First-principles data

GGA-PBE run on alpha-BiB3O6 [C2] finished: ΔEf = -2.14 eV atom⁻¹
PET-OMat-S (machine-learned potential) run on In₈P₃As₅ [Amm2, no. 38] finished: ΔEf = -0.23 eV atom⁻¹
TPSS run on CaCr₂PAs [I4mm, no. 107] (remark: doubtful: it includes the strain energy of another functional's geometry) finished: ΔEf = -0.49 eV atom⁻¹
GGA-PBE run on Nb₄TiC₂N₃ [P6̄m2, no. 187] finished: ΔEf = -0.80 eV atom⁻¹
LDA run on In₇PAs₅Sb [R3m, no. 160] finished: ΔEf = -0.18 eV atom⁻¹
PET-MAD-S 1.6 (machine-learned potential) run on NbSTe [P3m1], P3m1 order with 20% unlike pairs (remark: doubtful: it includes the strain energy of another functional's geometry) finished: ΔEf = -0.84 eV atom⁻¹
r²SCAN run on BaAl₂SnO₆ [I4̄2m, no. 121] (remark: doubtful: it includes the strain energy of another functional's geometry) finished: ΔEf = -2.60 eV atom⁻¹
GGA-PBEsol run on Sr₂HfTiO₆ [P4/mmm, no. 123] finished: ΔEf = -3.36 eV atom⁻¹